Calculated properties

When BiGaO3 (space group Pmc21) is calculated with HSE06, the theoretical largest spacing between adjacent energy levels near the Fermi level is 3.656 eV and the theoretical gap between the highest occupied and lowest unoccupied levels is 3.656 eV.

We ran M06-SX on the point defect Si_Al (9-fold site) in RuAl3 (space group P42/mnm) (1 in 24) (remark: doubtful) and found that its total magnetization of the cell is 0.000 μ_B and its maximum site-projected spin moment is 0.000 μ_B.

When the point defect Al_Sn in NiAs-type SnCu (space group P63/mmc) (1 in 16) is calculated with r2SCAN, the DOS within ~0.4 eV of E_F is 0.276 states/eV per atom.

When CrCl3 (R-3) is measured, a = 5.942, c = 17.333 Å (BiI3 type, 225 K). When CrCl3 (hexagonal) is measured, the density is 2.87 g/cm³ (298 K). When rhombohedral CrCl3 is calculated with rev-vdW-DF2, the length of lattice vector a is 5.948 angstrom, the c-axis length is 17.10 angstrom, the crystal density is 3.011 g/cc, the average nearest-neighbor distance is 2.341 angstrom and the avg. interlayer spacing is 5.699 angstrom.